tetragonal RhAcPO in #129 by r²SCAN → formation energy -2.22 eV/atom
tetragonal Fe5Nb2TaB2 in #127 by r²SCAN → formation energy -0.21 eV/atom
La2Pt4Al3 in Cmce by r²SCAN → formation energy -1.16 eV/atom
V5Se2S6 in C2/m by r²SCAN → formation energy -1.15 eV/atom
monoclinic C3H10Br3HgN in #14 by r2SCAN+rVV10 → formation energy -0.33 eV/atom
monoclinic PaSr3Na2Se6 in #12 by r2SCAN+rVV10 → formation energy -1.97 eV/atom
rhombohedral Ga4Au2PdCa in #166 by r²SCAN → formation energy -0.43 eV/atom
triclinic AuTeBr7 in #2 by r2SCAN+rVV10 → formation energy -0.29 eV/atom